First-principles data

The (101) surface plane of Ra2TeH2 [I4/mmm, tetragonal] (4.2 Å film) was studied in hybrid DFT (HSE06), where its computed E_g equals 2.68 eV. CaNbB4 [P6/mmm, hexagonal] was studied in HSE12s, where its computed E_g equals 0.00 eV. The (110) surface plane of Ta3W2Ru [P4/mmm, tetragonal] (6.8 Å film) was studied in hybrid DFT (HSE06), where its computed E_g equals 0.00 eV. Within r2SCAN+rVV10, the (101) surface plane of Ti2Ni2Ga [P4/mbm, tetragonal] (9.6 Å film) is found to have a computed E_g of 0.00 eV. Within hybrid DFT (HSE06), Lu2Sc2InN5 [C2, monoclinic] is found to have a computed E_g of 1.85 eV. Within HSE06+D3(BJ), a 2D slab of MgSc2Br6 [C2/m, monoclinic] (3 layers) is found to have a computed E_g of 0.00 eV. LaAlF6 [Fm-3m] was studied in DFT (PBEsol), where its computed E_g equals 6.56 eV. Within hybrid DFT (HSE06), a (001)-oriented film of LaRuIn4 (about 15 Å thick (on the ordered crystal's own axes), with Al for the outermost In) is found to have a computed E_g of 0.00 eV. Within r2SCAN0, SbGaO2S [P4mm, tetragonal] is found to have a computed E_g of 2.68 eV. The (11-20) surface of CdCo2F6 [P-31m] (10.3 Å film) was studied in hybrid DFT (HSE06), where its computed E_g equals 3.94 eV. Within DFT (r2SCAN), the (101) surface plane of Y4Sc3 [I4/mmm, tetragonal] (3.4 Å film) is found to have a computed E_g of 0.00 eV. Within HSEsol, the (110) surface of Y4ZnAl3 [P4/mmm] (10.0 Å film) is found to have a computed E_g of 0.00 eV.